RbSnCl2I (P21/m), (110) surface, 9.2 Å film
functional: HSE12
electron affinity (EA): 2.56 eV

(010)-oriented CuHg2InSe4 surface (Cm), 6.3 Å film
functional: PBEsol+D3
electron affinity (EA): 4.09 eV

(001)-oriented Lu2ZrO5 surface (Cmcm), 10.7 Å film
functional: HISS+SOC
electron affinity (EA): 0.98 eV

Si (elemental silicon), (311) slab, 9.8 Å film, hydrogen-capped
functional: DFT (PBEsol)
electron affinity (EA): 3.77 eV

(110)-oriented CuAsO4 surface (I4_1md), 4.5 Å film
functional: DFT (PBEsol)
electron affinity (EA): 7.27 eV

NiS2 (nickel disulphide) (P2_1/c), freestanding sheet, 1 layer
functional: rVV10
electron affinity (EA): 4.57 eV

(11-20)-oriented KCrOsO6 surface (P312), 5.1 Å film
functional: HSEsol
remark: not the ground state; doubtful: this k-mesh is coarse for a metal
electron affinity (EA): 3.93 eV

(010)-oriented ordered Sn0.2Ge0.8Te surface (Cm), 8.4 Å film
functional: DFT (PBEsol)
electron affinity (EA): 4.09 eV